{"formula": "amorphous In-Ga-Zn oxide (In:Ga:Zn = 1:3:2)", "case": "Zn atom (bonded to 4 O; 2.57 Å from the defect) at interstitial H (charge -1; as a hydroxyl; nearest metals Ga at 2.3 Å, Zn at 2.6 Å, Ga at 2.7 Å, Zn at 2.9 Å and Zn at 3.3 Å)", "xc": "LAK on r²SCAN geometries", "remark": "such values missed their lab check; a learned potential made the glass; metals trap two of the electrons, and in HSE06 such forms are almost never as stable as charge +1", "⁶⁷Zn quadrupolar coupling constant C_Q [MHz]": 14.0}
{"formula": "fluorinated m-HfO2(-111) with 18.3 F/nm²", "case": "reaction Hf* + 4 F* + 2 SiH4(g) → Hf vacancy + HfH2F2(g) + 2 SiH3F(g) at a top Hf atom (originally bonded to already come out onto the surface, 6.3 Å from its site, and has 6 F), rebuilt surface structure, A_cell = 1.31 nm²", "xc": "ωB97M-V//r²SCAN+rVV10", "remark": "r2SCAN+rVV10 missed its lab check on which materials etch; the surface has many rebuilt forms, and lower ones may exist; the surface is metastable, as it has a lower form", "energy change of the overall reaction per etched atom [eV]": 4.93}
{"formula": "tetragonal Hf0.5Zr0.5O2:Si (P42/nmc, Si at 6.25% of cations)", "case": "Hf15Zr15Si2O64 SQS supercell, one configuration, matched to the polar phase's (001) plane at +2% biaxial strain, own lowest-energy orientation", "xc": "PBEsol", "remark": "the same calculation in r2SCAN+rVV10 missed its lab check; the tetragonal cell is distorted, and is tetragonal only on average", "tr(ε^S)/3 (static, relative)": 22.2, "static relative permittivity perpendicular to the film plane, strain held fixed, 4-fold axis lying in the plane": 24.5, "smallest eigenvalue of the static ε_r tensor at zero strain change": 18.8, "second-largest principal static permittivity at constant strain": 23.2, "highest principal component of the static clamped-strain permittivity": 24.7}
{"formula": "the gas-phase reaction TeH(SiMe3) → TeH + SiMe3", "xc": "ωB97M(2)//PBE0-D3(BJ)", "remark": "spin-orbit coupling is treated only roughly", "reaction enthalpy for bond cleavage at 298 K [kJ/mol]": 290.8}
{"formula": "tetragonal (P42/nmc) Hf0.5Zr0.5O2 with Gd on 6.25% of the cation sites and compensating vacancies on 1.56% of the O sites", "case": "clamped to the polar phase's (111) plane at +3% biaxial strain, in its own lowest orientation, one quasi-random Hf15Zr15Gd2O63 cell", "xc": "LDA", "remark": "not checked against measurements; the tetragonal cell is distorted, and is tetragonal only on average", "shortest pseudocubic lattice parameter [Å]": 5.087, "second-longest pseudocubic lattice parameter [Å]": 5.137, "longest cell edge in the pseudocubic setting [Å]": 5.152}
{"formula": "the reaction SiH4* → SiH3* + H* on Si-terminated tetragonal MoSi2(112) precovered with 7.3 O per nm²", "case": "1.24 nm² cell", "xc": "harmonic transition-state theory on r²SCAN+rVV10//rev-vdW-DF2", "remark": "the same calculation in rev-vdW-DF2 missed its lab check on clean surfaces' barriers; the layer has a lower arrangement that the search missed; the surface itself rearranges; counts from the reactant's rearranged layer; may include a further rebuilding of the surface", "log10 of the reactive sticking probability at 300 °C, assuming no blocking by the layer": -6.6}
{"formula": "amorphous Si3N4 with surface densities of 4.3 NH2 and 4.3 NH per nm²", "case": "(diisopropylamino)silane adsorbed, supercell area of 1.16 nm²", "xc": "r²SCAN+rVV10", "remark": "one patch of a glass that a learned potential made; the slab has a lower form", "shortest adsorbate–surface Si–H distance (Si of the adsorbate, H of the surface) [Å]": 2.71, "Bader charge of the adsorbate [e]": -0.01}
{"formula": "adsorbed Mo(C2H5)F4 on Mo(110)", "xc": "rev-vdW-DF2", "remark": "some starts fell apart, so it may be short-lived", "shortest Mo(adsorbate)–Mo(surface) bond length [Å]": 2.51, "d_min(C–Mo), adsorbate C to surface Mo [Å]": 2.31, "d_min(H–Mo), adsorbate H to surface Mo [Å]": 2.01, "d_min(F–Mo), adsorbate F to surface Mo [Å]": 2.10, "intra-adsorbate Mo–C bond length [Å]": 2.53, "intra-adsorbate C–H bond length [Å]": 1.16}